* ZrWGe (space group Pnma), (001) surface, 12.4 Å film: HSEsol+SOC density of states within about 0.2 eV of the Fermi level 0.411 states/eV per atom